First-principles data

NiFe (space group R-3m) / DFT-PBEsol / D(E) averaged from about 0.2 eV below to about 0.2 eV above E_F: 0.921 states/eV per atom / mean carrier speed at the Fermi energy: 3.445 10⁵ m/s / degree of spin polarisation around E_F: -41.62 % / highest spin magnetic moment among all atomic sites: 2.406 Bohr magnetons / ΔE relative to P42/mmc: 49.10 meV atom⁻¹; vs experiment: Fe0.5Ni0.5 (alloy, Fm-3m): ordered moment 2.54 μB (single crystal, for Fe, 300 K, disordered, neutron scattering)
BaPt3Cu2 (space group P6/mmm, No. 191), uniaxial strain ∥ [0001]: +2.4% / DFT (r2SCAN) / D(E) averaged from about 0.2 eV below to about 0.2 eV above E_F: 0.368 states/eV per atom / total energy per atom referenced to zero strain: 5.314 meV atom⁻¹ / applied uniaxial stress (σ > 0 for tension): 4.296 GPa
CsBi2 (space group Fd-3m, No. 227) / DFT (r2SCAN) (remark: doubtful: the k-mesh, or the interpolation on it, may be too coarse) / D(E) averaged from about 0.2 eV below to about 0.2 eV above E_F: 0.319 states/eV per atom
Pb2GeZnTe4 (space group Cmmm, No. 65) / hybrid DFT (HSE06) / D(E) averaged from about 0.2 eV below to about 0.2 eV above E_F: 0.038 states/eV per atom
Ta2Nb2SiC2 (space group R3m), +2.4% biaxial strain in the (0001) plane, other dimensions held / DFT-PBEsol / D(E) averaged from about 0.2 eV below to about 0.2 eV above E_F: 0.607 states/eV per atom / average in-plane stress (σ_xx + σ_yy)/2 (tensile > 0): 10.71 GPa
VNi3Se4 (space group P-42m, No. 111), +1% equibiaxial strain in (001) / hybrid DFT (HSE06) / D(E) averaged from about 0.2 eV below to about 0.2 eV above E_F: 0.738 states/eV per atom / total energy per atom referenced to zero strain: 0.994 meV atom⁻¹ / average in-plane stress (σ_xx + σ_yy)/2 (tensile > 0): 0.619 GPa
Ta3V4 (space group I4/mmm, No. 139) / DFT (r2SCAN) / D(E) averaged from about 0.2 eV below to about 0.2 eV above E_F: 1.558 states/eV per atom
MgCrMn2B4 (space group Pmmm, No. 47) / WC / D(E) averaged from about 0.2 eV below to about 0.2 eV above E_F: 0.448 states/eV per atom
Sc2GeSe (space group Cmcm), on the lattice of Sc2SiSe / SOGGA11 / D(E) averaged from about 0.2 eV below to about 0.2 eV above E_F: 0.508 states/eV per atom
Zr2TiSe3Te3 (space group P3m1, No. 156), pressure: 3 GPa / DFT (LDA) / D(E) averaged from about 0.2 eV below to about 0.2 eV above E_F: 0.313 states/eV per atom
V5CrFe4 (space group P4/mmm, No. 123) / DFT (r2SCAN) (remark: doubtful) / D(E) averaged from about 0.2 eV below to about 0.2 eV above E_F: 0.622 states/eV per atom / degree of spin polarisation around E_F: 18.57 % / VRH shear modulus G: 97.34 GPa / polycrystalline Young's modulus (Hill): 226.1 GPa / elastic tensor component C11: 250.1 GPa / elastic tensor component C12: 41.69 GPa
ZrTaI6 (space group P-31m, No. 162) / r²SCAN+rVV10 (remark: doubtful: a missing or small moment may come from starting with too little spin, or none) / D(E) averaged from about 0.2 eV below to about 0.2 eV above E_F: 0.801 states/eV per atom
In2B2N3As (space group P3m1, No. 156) / OFR2 / D(E) averaged from about 0.2 eV below to about 0.2 eV above E_F: 0.199 states/eV per atom
V7Rh (space group I4/mmm, No. 139), -3% (001) biaxial strain, out-of-plane dimension fixed / DFT (r2SCAN) (remark: doubtful: the average over energy may be far from the value at the Fermi level itself, and can even change the other way) / D(E) averaged from about 0.2 eV below to about 0.2 eV above E_F: 0.784 states/eV per atom
WRu4NiAl2 (space group R-3m, No. 166), +1.2% equibiaxial strain in (10-10) / hybrid DFT (HSE06) / D(E) averaged from about 0.2 eV below to about 0.2 eV above E_F: 0.455 states/eV per atom / total energy per atom referenced to zero strain: 5.880 meV atom⁻¹ / average in-plane stress (σ_xx + σ_yy)/2 (tensile > 0): 5.760 GPa
SrIr2P2 (space group I4/mmm, No. 139) / DFT-PBEsol / D(E) averaged from about 0.2 eV below to about 0.2 eV above E_F: 0.383 states/eV per atom